Simulation summary

crystal	symmetry	case	theory	remark	formation enthalpy [eV atom⁻¹]	measured
ScHfZr6	P-6m2	-	DFT-PBEsol	-	0.0	-
cubic Pt1 Sn1 Zn1	#216	-	MACE-MPA-0 (machine-learned potential)	-	-0.5	-
trigonal Mg2 Pb1 S3	#156	-	vdW-DF	-	-1.3	-
orthorhombic Gd5 Ir1 La1 Se2	#38	-	DFT-HSE06	doubtful: it includes the strain energy of another functional's geometry	-0.9	-
hexagonal Al1 C2 Cr2 Zr1	#194	-	AM05	doubtful: it includes the strain energy of another functional's geometry	-0.3	-
InSnO3	P-31m	-	DFT-r2SCAN	-	-1.6	-
triclinic Ga1 N4 Sc2 Y1	#1	ordered P1 structure with 54% unlike-atom pairs	DFT-PBEsol	doubtful: it relaxed to a cell whose proportions differ from the given one's by over 8%	-1.5	-
hexagonal Al1 Pd2 Y1	#194	-	DFT-r2SCAN	-	-1.0	-
tetragonal Au3 Ni5	#119	ferromagnetic	vdW-DF-C09	doubtful: it includes the strain energy of another functional's geometry	0.1	-
cubic Ca1 Co1 H6 Na1	#216	-	DFT-HSE06	-	-0.5	-
monoclinic Ag5 Cu1 Sn2	#6	-	DFT (LDA)	doubtful: it includes the strain energy of another functional's geometry	0.0	-
In3Ga5As8	R3m	R3m order with 38% unlike pairs	DFT-r2SCAN	-	-0.4	-
tetragonal Co1 In1 Mn1	#107	-	MACE-MPA-0 (machine-learned potential)	-	0.1	-
tetragonal In2 S1 Te1	#123	-	DFT-r2SCAN	-	-0.4	-
orthorhombic In3 La3 Si1	#44	-	mBEEF	doubtful: it includes the strain energy of another functional's geometry	-0.6	-
orthorhombic Cu1 Pt1	#59	-	DFT-PBEsol	-	-0.1	-
monoclinic Au1 Ge2 Pd8	#12	-	DFT-PBEsol	-	-0.3	-
rhombohedral H6 Ni1 Sr1	#166	-	WC	-	-0.3	-
cubic H6 Pd1 Rb2	#225	-	PET-MAD-S 1.6 (machine-learned potential)	-	-0.2	-
tetragonal In1 Pt2 Y2	#127	-	rMS-RPBEl	-	-1.1	-
cubic strontium molybdate(IV)	-	-	DFT-r2SCAN	-	-2.6	formation enthalpy -295.6 kcal/mol (298 K)
rhombohedral H6 Ti1 Zn1	#166	-	DFT-PBEsol	-	0.2	-
hexagonal Ca3 Ga3 Ge2 Pd1	#189	-	LAK	doubtful: it includes the strain energy of another functional's geometry	-0.6	-
cubic Au4 Cu1 In1	#216	-	MS-PBEl	doubtful: it includes the strain energy of another functional's geometry	0.1	-